1. BaAgSF [P4/nmm]: r²SCAN+rVV10 modulus of elasticity in shear 28 GPa, tensile modulus 74 GPa
2. Pd5In3 [Pbam], (100) surface: DFT-r2SCAN vacuum work function 4.35 eV
3. Ta6Nb5Rh [Immm]: DFT-PBEsol modulus of elasticity in shear 59 GPa, tensile modulus 162 GPa
4. ordered CdSe0.2S0.8 [R3m], temperature: 20: self-consistent phonons (a learned potential corrected by r²SCAN+rVV10, on DFT's structure as the potential relaxed it when warm) SCPH lowest static phonon frequency of the superlattice at 20 K with an interatomic potential corrected to the r2SCAN level 15 cm-1, static ω of the softest cell-doubling phonon (T = 20 K, SCPH, r²SCAN-corrected ML potential) 15 cm-1, static ω(Γ) of the lowest optical branch at T = 20 K (SCPH, ML potential corrected to r2SCAN) 25 cm-1, static frequency of the softest zone-centre optic mode, when that mode is polar, from SCPH at 20 K using an r²SCAN-corrected interatomic potential 25 cm-1, anharmonicity measure σ including zero-point motion at 20 K from SCPH with an r2SCAN-corrected potential 0.157, volume at 20 K from SCPH with an r2SCAN-corrected machine-learned potential 25.77 Å3/atom
5. GeSbTe [C2/m]: rev-vdW-DF2 depth of the highest occupied state below the vacuum level in an isolated layer 4.45 eV, work function difference ΔΦ between the two faces of a free-standing layer 0.00 eV, calculated bandgap difference ΔEg (isolated layer minus bulk crystal) 0.00 eV, net magnetic moment per unit area of a freestanding monolayer 0 μB per nm², exfoliation energy normalised by in-plane area 27.4 meV Å⁻²
6. kesterite-type Ag2ZnGeS4: G0W0 from r²SCAN, with spin-orbit coupling where it matters, averaged at 300 K, over all directions direction-averaged hole mass from G0W0 0.93 mₑ
7. Zr5N6 [C2/m]: DFT-PBEsol electron-phonon-coupling-weighted log-average phonon energy 34.6 meV, intrinsic London penetration depth 55 nm, ξ_clean 70 nm, spread of SC gap Δ(k) over the FS 23 %, twice the first moment of the Eliashberg function α²F(ω) 1209 meV²
8. K4GeSe4 [P-43n]: r²SCAN+rVV10 static dielectric constant 6.5
9. RbCuZrTe3 [Cmcm]: DFT-HSE06 (remark: without spin-orbit coupling) calculated band gap 0.24 eV
10. Ag2BeSnS4 [I-42m]: DFT-HSE06 calculated band gap 1.46 eV
11. TiTaC2 [R-3m]: DFT-r2SCAN bulk modulus 298 GPa
12. Zn3Al2 [R-3m]: r²SCAN with the coupling to phonons γ (r2SCAN, with SOC correction if any) 4.44 mJ/(mol K²)
13. KNb7O9 [P4/mmm]: DFT-r2SCAN electrical resistivity of a square nanowire 8 nm wide at 300 K (r2SCAN, with any SOC correction) 54.5 μΩ·cm, τ_Drude (300 K, r2SCAN, SOC-corrected where applicable) 12.5 fs, phonon-limited resistivity at 77 K from the Ziman formula (r2SCAN, including any spin-orbit correction) 4.06 μΩ·cm, plasma energy ħω_p (r2SCAN) 3.08 eV, r2SCAN phonon-limited temperature coefficient of resistivity α at 300 K with any correction for spin-orbit coupling 0.407 % per K, maximum-to-minimum directional resistivity ratio from r2SCAN with any spin-orbit coupling correction 1.18
14. CaMgSn [Pnma]: DFT-r2SCAN mean absorption cross section per unit volume of a small sphere in water at wavelengths from 400 to 700 nm 9.4 μm² per μm³
15. Zr3Al2O [P4132]: Boltzmann equation in r²SCAN (remark: without scattering by electrons; metallic, and in good metals electrons carry most of the heat; the lattice part leaves out scattering by electrons, so may be too high) ratio of maximum to minimum directional lattice thermal conductivity at 600 K from the Boltzmann transport equation with the r2SCAN functional 1.00, 600 K lattice thermal conductivity (LTC) in the lowest-κ direction from r2SCAN Boltzmann transport calculations 4.80 W m-1 K-1, isotropic average of the lattice thermal conductivity at 600 K at the r2SCAN level 4.8 W m-1 K-1
16. Na2NpSe3 [C2/m]: DFT-HSE06 calculated band gap 2.27 eV
17. yttrium disulfide [P21/c]: DFT-r2SCAN bulk modulus 85 GPa
18. quartz-type BAsO4 [P3121]: DFT-r2SCAN modulus of elasticity in shear 66 GPa, tensile modulus 157 GPa
19. Nd6C3F2 [C2/m]: DFT-HSE06 calculated density 6.93 g/cm³, decomposition energy (negative if stable) 15 meV/atom
20. Zr5Pb3O [P63/mcm]: the Boltzmann equation for a metal (on r²SCAN's electron-phonon coupling, with PBEsol's spin-orbit correction) electron λ_mfp (300 K, r2SCAN, any SOC correction applied) 2.6 nm, intrinsic (phonon-limited) resistivity ρe-ph at T = 300 K (r²SCAN plus SOC correction, if any) 103.92 μΩ·cm, electrical resistivity of a square nanowire 8 nm wide at 300 K (r2SCAN, with any SOC correction) 52.0 μΩ·cm, τ_Drude (300 K, r2SCAN, SOC-corrected where applicable) 6.4 fs, resistivity anisotropy ρ_max/ρ_min 5.77, ρph(300 K) along the most conductive axis 46.64 μΩ·cm
21. Pb3Sn [P-4m2]: DFT-r2SCAN volume per atom 40.3 Å3/atom
22. Ti2V3C4 [C2/m]: DFT-r2SCAN modulus of elasticity in shear 159 GPa, tensile modulus 389 GPa
23. Zr3AlN [Cmcm]: r²SCAN with the coupling to phonons γ (r2SCAN, with SOC correction if any) 8.53 mJ/(mol K²)
24. zinc blende strontium selenide: r²SCAN+rVV10 calculated density 3.37 g/cm³, cohesive energy Ec 4.33 eV per atom; vs measured: SrSe (Fm-3m): cohesive energy = 776 kJ/mol (heats of formation); SrSe (NaCl type, Fm-3m): density = 4.53 g/cm³ (calculated (X-ray) density)